When Ga2BNP2 in Cm, #8 is calculated with r2SCAN, the enthalpy of formation is -0.39 eV per atom.
We ran PBEsol on CoTeO in P4/nmm, #129 and found that its enthalpy of formation is -0.42 eV per atom.
We ran r2SCAN on TaRhAl5 in P4/mmm and found that its enthalpy of formation is -0.48 eV per atom.
When Cs2GeCl2At2 in I4/mmm, #139 is calculated with r2SCAN, the enthalpy of formation is -1.48 eV per atom.
When LaCu2As2 in P-3m1, #164 is calculated with PBEsol, the enthalpy of formation is -0.61 eV per atom.
When CdPb3Zn2O6 in Cmm2, #35 is calculated with rev-vdW-DF2, the enthalpy of formation is -1.12 eV per atom.
We ran MACE-MPA-0 (machine-learned potential) on BaSr3O4 in Cmmm and found that its enthalpy of formation is -2.77 eV per atom.
When Pb2SnS3 in Pmmn is calculated with HSE06, the enthalpy of formation is -0.48 eV per atom.
We ran PET-OMAD-S+D3(BJ) (machine-learned potential) on H3Se2 in P1 and found that its enthalpy of formation is 0.03 eV per atom.
When Co2Zn2SnSi in Amm2 is calculated with r2SCAN, the enthalpy of formation is -0.01 eV per atom.
When RhNi3Al4 in P4/mmm, #123 is calculated with r2SCAN, the enthalpy of formation is -0.78 eV per atom.
When BiVSe4 in Pnna, #52 is calculated with r2SCAN (remark: doubtful: it includes the strain energy of another functional's geometry), the enthalpy of formation is -0.36 eV per atom.
We ran RPA@r2SCAN on Ta2Mo3C2N3 in P3m1, #156 and found that its enthalpy of formation is -0.58 eV per atom.
We ran BEEF-vdW on Pb2Sn2MgS5 in R3m, #160 (remark: doubtful: it includes the strain energy of another functional's geometry) and found that its enthalpy of formation is -0.69 eV per atom.
When La2CoN3 in Immm, #71 is calculated with r2SCAN, the enthalpy of formation is -1.07 eV per atom.
We ran r2SCAN+rVV10 on ordered CrGaSe0.5S2.5 in Cm, #8 (ferromagnetic order) and found that its enthalpy of formation is -0.95 eV per atom.
We ran PBEsol on Nb6Sn2As in P-62m, #189 and found that its enthalpy of formation is -0.29 eV per atom.
We ran r2SCAN on Ir7Sn in Fm-3m, #225 (remark: doubtful: it includes the strain energy of another functional's geometry) and found that its enthalpy of formation is 0.02 eV per atom.
When TiSi2C3 in P3m1, #156 is calculated with LDA (remark: doubtful: it includes the strain energy of another functional's geometry), the enthalpy of formation is 0.38 eV per atom.
We ran LDA on Y6MoO12 in R-3 (remark: doubtful: it includes the strain energy of another functional's geometry) and found that its enthalpy of formation is -3.68 eV per atom.
We ran PET-MAD-S 1.6+D3(BJ) (machine-learned potential) on Te2AsPCl2 in Cm, #8 and found that its enthalpy of formation is -0.32 eV per atom.
When GeSi4C7 in Amm2, #38 is calculated with r2SCAN (remark: doubtful: it includes the strain energy of another functional's geometry), the enthalpy of formation is 0.97 eV per atom.
We ran HSE06 on Fe6C3N2 in R-3m, #166 (remark: doubtful: a missing or small moment may come from starting with too little spin, or none) and found that its enthalpy of formation is 1.08 eV per atom.
When Ti3IrNi3Si5 in R3m, #160 is calculated with PBEsol, the enthalpy of formation is -0.54 eV per atom.
We ran r2SCAN on AlB4Sb3As2 in R3m, #160 and found that its enthalpy of formation is 0.28 eV per atom.
In experiments on BaSiO3 (P212121), the formation enthalpy is -1597 kJ/mol (298 K). We ran PBEsol on BaSiO3 in R-3m and found that its enthalpy of formation is -2.88 eV per atom.
We ran r2SCAN on Ni2Se3 in R-3 and found that its enthalpy of formation is -0.32 eV per atom.
When Sc2GeSe in Cmcm is calculated with r2SCAN, the enthalpy of formation is -1.40 eV per atom.
We ran r2SCAN on CoPdSn6 in R-3 and found that its enthalpy of formation is 0.06 eV per atom.
We ran SevenNet-l3i5 (machine-learned potential) on Sr2TiO3F2 in P4/nmm, #129 and found that its enthalpy of formation is -3.40 eV per atom.
We ran PBEsol on K2AlH5 in P4/mmm, #123 and found that its enthalpy of formation is -0.26 eV per atom.
We ran PET-OMat-S (machine-learned potential) on Sc4AsP3S8Se8 in C2, #5 and found that its enthalpy of formation is -0.72 eV per atom.